First-principles data

- TiNbFeCo (space group F-43m): r²SCAN number of 3d electrons per cobalt atom in filled states 7.7, EF-referenced center of mass of the occupied Co 3d partial DOS -2.72 eV
- CsCo2P2 (space group I4/mmm): r²SCAN number of 5p electrons per cesium atom in filled states 5.9, EF-referenced center of mass of the occupied Cs 5p partial DOS -9.94 eV, number of 3d electrons per cobalt atom in filled states 8.0, EF-referenced center of mass of the occupied Co 3d partial DOS -2.59 eV, number of 3p electrons per phosphorus atom in filled states 3.8, EF-referenced center of mass of the occupied P 3p partial DOS -4.20 eV
- Ti5Sn2 (space group C2/m): r²SCAN number of 3d electrons per titanium atom in filled states 2.9, EF-referenced center of mass of the occupied Ti 3d partial DOS -1.33 eV, number of 5s electrons per tin atom in filled states 1.4, EF-referenced center of mass of the occupied Sn 5s partial DOS -8.22 eV, number of 5p electrons per tin atom in filled states 3.2, EF-referenced center of mass of the occupied Sn 5p partial DOS -3.14 eV
- Hf-Rh-Al compound HfRhAl2 (space group Cmcm): r²SCAN number of 5d electrons per hafnium atom in filled states 2.9, EF-referenced center of mass of the occupied Hf 5d partial DOS -2.30 eV, number of 4d electrons per rhodium atom in filled states 8.4, EF-referenced center of mass of the occupied Rh 4d partial DOS -3.04 eV, number of 3p electrons per aluminum atom in filled states 2.2, EF-referenced center of mass of the occupied Al 3p partial DOS -3.22 eV
- BaCa2Pd (space group Cmcm): r²SCAN number of 5p electrons per barium atom in filled states 6.0, EF-referenced center of mass of the occupied Ba 5p partial DOS -14.25 eV, number of 4d electrons per palladium atom in filled states 9.7, EF-referenced center of mass of the occupied Pd 4d partial DOS -2.92 eV
- Nb-Ir-Sn compound Nb12IrSn3 (space group Pmmm): r²SCAN number of 5p electrons per tin atom in filled states 2.8, EF-referenced center of mass of the occupied Sn 5p partial DOS -3.37 eV
- B4 Ga3 La1 O12 (space group R32): r²SCAN number of 5d electrons per lanthanum atom in filled states 1.1, lanthanum 5d band centre (filled states only, valence band top at zero) -3.09 eV, number of 4f electrons per lanthanum atom in filled states 0.2, lanthanum 4f band centre (filled states only, valence band top at zero) -2.12 eV, number of 4s electrons per gallium atom in filled states 0.5, gallium 4s band centre (filled states only, valence band top at zero) -6.71 eV
- Y-Rh-Ga compound YRhGa2 (space group Cmcm): r²SCAN number of 4p electrons per gallium atom in filled states 2.2, EF-referenced center of mass of the occupied Ga 4p partial DOS -2.89 eV
- Sr-Mg-Au-Al compound SrMgAu2Al (space group I-4m2): r²SCAN number of 5d electrons per gold atom in filled states 9.7, EF-referenced center of mass of the occupied Au 5d partial DOS -5.17 eV, number of 3p electrons per aluminum atom in filled states 2.8, EF-referenced center of mass of the occupied Al 3p partial DOS -2.98 eV
- Cd1 O8 P2 Th1 (space group P-1): r²SCAN number of 3p electrons per phosphorus atom in filled states 1.0, phosphorus 3p band centre (filled states only, valence band top at zero) -4.97 eV, number of 2p electrons per oxygen atom in filled states 5.0, oxygen 2p band centre (filled states only, valence band top at zero) -2.71 eV
- Sc-Rh-Cu compound Sc4Rh2Cu (space group R-3m): r²SCAN number of 3d electrons per scandium atom in filled states 1.8, EF-referenced center of mass of the occupied Sc 3d partial DOS -2.07 eV, number of 4d electrons per rhodium atom in filled states 8.5, EF-referenced center of mass of the occupied Rh 4d partial DOS -2.89 eV, number of 3d electrons per copper atom in filled states 9.7, EF-referenced center of mass of the occupied Cu 3d partial DOS -3.51 eV
- La-Pd-In-Al compound La2Pd3InAl4 (space group P-4m2): r²SCAN number of 5d electrons per lanthanum atom in filled states 2.1, EF-referenced center of mass of the occupied La 5d partial DOS -2.10 eV, number of 4f electrons per lanthanum atom in filled states 0.1, EF-referenced center of mass of the occupied La 4f partial DOS -1.66 eV, number of 4d electrons per palladium atom in filled states 9.3, EF-referenced center of mass of the occupied Pd 4d partial DOS -3.46 eV
- Cu3NiCr8S16 (space group R3m): r²SCAN number of 3p electrons per sulfur atom in filled states 4.7, EF-referenced center of mass of the occupied S 3p partial DOS -3.39 eV
- MnMoF6 (space group R-3): r2SCAN+U number of 3d electrons per manganese atom in filled states 5.1, manganese 3d band centre (filled states only, valence band top at zero) -1.48 eV, number of 4d electrons per molybdenum atom in filled states 3.4, molybdenum 4d band centre (filled states only, valence band top at zero) -3.74 eV, number of 2p electrons per fluorine atom in filled states 5.6, fluorine 2p band centre (filled states only, valence band top at zero) -4.35 eV
- B2 O6 Rb3 Y1 (space group P-3m1): r²SCAN number of 4p electrons per rubidium atom in filled states 5.9, rubidium 4p band centre (filled states only, valence band top at zero) -9.99 eV, number of 4d electrons per yttrium atom in filled states 1.2, yttrium 4d band centre (filled states only, valence band top at zero) -3.31 eV, number of 2p electrons per boron atom in filled states 1.1, boron 2p band centre (filled states only, valence band top at zero) -4.14 eV
- strontium lanthanum iridium oxide Sr2LaIrO6 (space group P2_1/c): r²SCAN number of 5d electrons per lanthanum atom in filled states 1.3, EF-referenced center of mass of the occupied La 5d partial DOS -3.86 eV, number of 4f electrons per lanthanum atom in filled states 0.3, EF-referenced center of mass of the occupied La 4f partial DOS -2.86 eV, number of 5d electrons per iridium atom in filled states 6.3, EF-referenced center of mass of the occupied Ir 5d partial DOS -4.58 eV